Calculated properties

RPBE predicts that Sn3Si4Ge7 (R3m) has a calculated gap between filled and empty levels of 0.000 eV.
r²SCAN+D3(BJ) gives In substituting for Mo (In_Mo) (next to 2 S and 4 Se) in Mo2S3Se (No. 44) (1 in 8) a calculated gap between filled and empty levels of 0.000 eV.
HSE gives a neutral P-site vacancy (V_P) (next to 2 B) in B3AlP4 (No. 115) (32-atom cell) (remark: doubtful: the step to a band edge, which was taken from another method's bands, may not hold here) a calculated gap between filled and empty levels of 0.000 eV.
GGA-PBE gives neutral antisite Al on the As sublattice (Al_As) (site 2 of 2) in Al4SbAs3 (No. 111) (under +1.5% of biaxial strain in the (001) plane, 64-atom cell) a calculated gap between filled and empty levels of 0.039 eV.
GGA-PBEsol gives Bi substituting for Mg in MgCdZnO3 (P3m1) (under -1% of biaxial strain in the (0001) plane, 1 in 4) a calculated gap between filled and empty levels of 0.000 eV.
WC predicts that CdO (No. 225) has a calculated gap between filled and empty levels of 0.000 eV.
HSE06@PBE predicts that N substituting for O (N_O) (site 1 of 4) in Zn3MgO4 (No. 8) (under -2.4% of biaxial strain in the (11-20) plane, 1 in 16) has a calculated gap between filled and empty levels of 1.292 eV, a net spin moment of the cell of 0.999 μB and a largest spin moment on one atom of 0.226 μB.
GGA-PBE predicts that neutral antisite Sn on the Si sublattice (Sn_Si) in Si2GeSn (No. 115) (under +2.4% of biaxial strain in the (001) plane, 32-atom cell) has a calculated gap between filled and empty levels of 0.000 eV.
PBE+D3(BJ) predicts that Ge substituting for Al (site 1 of 2) in Ga3AlSb4 (Pm) (1 in 4) has a calculated gap between filled and empty levels of 0.000 eV.
GGA-PBEsol predicts that a neutral Sn-site vacancy (V_Sn) (next to 3 Si and 1 Sn) in Sn3Si5 (No. 38) (32-atom cell) has a calculated gap between filled and empty levels of 0.000 eV.
PBE+D3 gives Zn substituting for In (Zn_In) in InBP2 (No. 115) (1 in 8) a calculated gap between filled and empty levels of 0.000 eV.
GGA-PBEsol gives Al substituting for Si (Al_Si) (site 1 of 2) in Ge2Si (No. 156) (under +4.5% of biaxial strain in the (0001) plane ({111} on the underlying cubic axes), 1 in 8) a calculated gap between filled and empty levels of 0.000 eV.
LDA predicts that neutral antisite S on the Mo sublattice (S_Mo) (next to 6 Te) in Mo2STe3 (No. 156) (24-atom cell) has a calculated gap between filled and empty levels of 0.000 eV.
revPBE predicts that Fe substituting for Ga (Fe_Ga) (site 3 of 4) in AlGa4As5 (No. 160) (1 in 12) (remark: doubtful: the moment doesn't fit the electron count, so bands are partly filled on this k-mesh) has a calculated gap between filled and empty levels of 0.000 eV.
r²SCAN+D3(BJ) predicts that As substituting for Se (As_Se) in Hg2CdSeTe2 (No. 156) (1 in 4) has a calculated gap between filled and empty levels of 0.000 eV.
r²SCAN+D3(BJ) gives I substituting for Se (I_Se) in Al2MgS2Se2 (No. 166) (under -2.4% of biaxial strain in the (0001) plane (on the ordered crystal's own axes), 12.5% I) a calculated gap between filled and empty levels of 0.390 eV.